Computed values

Within DFT (r2SCAN), Ba2ZnAl7 in P-4m2 is found to have an electronic DOS in a window of about ±0.4 eV centered on the Fermi energy of 0.281 states/eV per atom.
Ge on the Ga site (Ge_Ga) (site 4 of 9) in Ir2Ga9 in Pc (substituted fraction x = 1/36) was studied in vdW-DF-cx (remark: doubtful: it includes the strain energy of another functional's geometry), where its energy of substitution equals 0.25 eV.
CdSbP(100) in C2 (8.8 Å thick film) was studied in r2SCAN+SOC (remark: doubtful: it includes the strain energy of another functional's geometry), where its surface formation energy equals 0.50 J/m^2.
CaAuIn(100) in Pnma (14.6 Å thick film) was studied in DFT (r2SCAN), where its work function φ equals 2.81 eV.
Within DFT (r2SCAN), Pb2Si2GeC3 in Amm2 is found to have an electronic DOS in a window of about ±0.4 eV centered on the Fermi energy of 0.291 states/eV per atom.
Within vdW-DF, Co6Pd(100) in I4/mmm (3.8 Å thick film) is found to have a total magnetic moment per atom of 1.61 μB per atom.
B on the Si site (B_Si) in stannite Cu2ZnSiTe4 in I-42m (substituted fraction x = 1/4) was studied in DFT-PBEsol, where its energy of substitution equals 0.99 eV.
Within hybrid DFT (HSE06), Hf3Zr4N7 in C2/m is found to have an electronic DOS in a window of about ±0.4 eV centered on the Fermi energy of 0.278 states/eV per atom.
Within DFT-PBEsol, Nb4Cu8AlGa3 in I4/mmm is found to have a V/N of 13.7 Å³/atom.
Ca2Pt3InAl4 in P-4m2 was studied in hybrid DFT (HSE06), where its electronic DOS in a window of about ±0.4 eV centered on the Fermi energy equals 0.385 states/eV per atom.
Within DFT (r2SCAN), NiCu2Zn3(110) in P4/mmm (5.6 Å thick film) is found to have a work function φ of 4.42 eV.
Within DFT-PBEsol, Pb substituting for Ga in MnCu2Ga in P4/mmm (1 in 8) is found to have an energy of substitution of 1.79 eV.
Within hybrid DFT (HSE06), FrAg3S2 in P-3m1 is found to have an E_onset (α = 10 μm⁻¹) of 3.613 eV, a power reflection coefficient at 589 nm of 12.26 %, a refractive index at a wavelength of 589 nm of 2.077, an absorption index k at 589 nm of 0.000, a refractive index at a wavelength of 193 nm of 1.235 and an absorption index k at 193 nm of 1.141.
Within DFT-PBEsol, a neutral In interstitial in La12Y3In in P4/mmm (32-atom cell, from the pure elements) is found to have a defect formation enthalpy ΔHf of 0.55 eV.
A 2D form of PbZnTe2 in P3m1 (1 ML) was studied in DFT (LDA), where its hole effective mass (harmonic mean over directions) equals 1.015 mₑ.
Within DFT-PBEsol, the (010) surface of Ga2PAs in P21/m (9.8 Å film) is found to have a computed direct band gap of 0.846 eV. Experiment gives GaP0.5As0.5 (alloy, F-43m) a smallest direct gap of 2.04 eV (polycrystal, 1e+17 carriers per cm³, 300 K, electroreflectance).
Within HISS, the (110) surface of Sc2ZrPd in P4/mmm (4.6 Å film) is found to have a work function φ of 3.18 eV.
Within DFT-PBEsol, Se on the Bi site (Se_Bi) in Bi4Ge3O12 in I-43d (substituted fraction x = 1/8) is found to have a computed max. energy gap near EF of 3.092 eV and a computed energy separation between the highest filled and lowest empty states of 0.000 eV. In experiments on undoped Bi4Ge3O12 (eulytite, I-43d), the band gap is 4.1 eV (298 K, approximate value).
Within DFT-PBEsol, Hf2Ni3CuAl2 in P3m1 is found to have an incompressibility of 163 GPa.
Within mBEEF, a neutral Ti-on-Ta antisite (site 1 of 2) in TiTa2NbC3 in R3m (28-atom cell, from the pure elements) (remark: doubtful: it includes the strain energy of another functional's geometry) is found to have a defect formation enthalpy ΔHf of -0.71 eV.
CoVO4 in C2/m was studied in DFT-PBEsol, where its V/N equals 10.4 Å³/atom.
Within SOGGA, RhCo(10-10) in P-3m1 (6.8 Å thick film) is found to have an electronic DOS in a window of about ±0.2 eV centered on the Fermi energy of 1.508 states/eV per atom, a spin polarization near the Fermi level of -27.30 % and a highest spin moment of any atom of 1.834 μB.
PbSn2Se2Te(11-20) in P3m1 (8.6 Å thick film) was studied in hybrid DFT (HSE06), where its conduction band minimum below the vacuum level equals 3.51 eV.
Within hybrid DFT (HSE06), the (001) surface of CuGaOS in P21/c (5.9 Å film) is found to have an average nearest-neighbor distance of 1.998 angstrom, a film thickness t from the outermost nuclear positions of 6.153 angstrom and a smallest interatomic separation of 1.767 angstrom.